Calculated properties

YPdBi (space group F$\bar{4}$3m), at the lattice parameters of YNiBi
functional: revPBE
Poisson's ratio (Voigt–Reuss–Hill average): 0.323
longitudinal sound velocity v$_l$ (polycrystalline): 4.371 km s⁻¹
isotropic aggregate V$_S$: 2.234 km s⁻¹
Debye temperature from elastic wave velocities: 261.4 K

Ti$_5$SiN$_8$ (space group F$\bar{4}$3m), at the lattice parameters of Ge$_5$SiN$_8$
functional: r²SCAN
mean distance to the closest neighbouring atom: 1.858 Å
mean first-shell distance at the Ti site: 1.990 Å

2H-CuGaO$_2$ (space group P6$_3$/mmc)
functional: GW (G0W0 from PBEsol)
theoretical VBM–CBM gap: 2.10 eV
experiment: CuGaO2 (delafossite): optical gap 3.6 eV (direct absorption edge)

ordered W$_{0.75}$Mo$_{0.25}$Se$_{0.5}$Te$_{1.5}$ (space group Pm)
functional: PBE+D3(BJ)
lattice parameter along the a axis: 6.251 Å
b-axis lattice constant: 3.413 Å
unit-cell parameter c: 13.35 Å
crystallographic density D$_x$: 9.162 g/cm3
mean distance to the closest neighbouring atom: 2.650 Å
interaxial angle β in the conventional cell: 90.07 degrees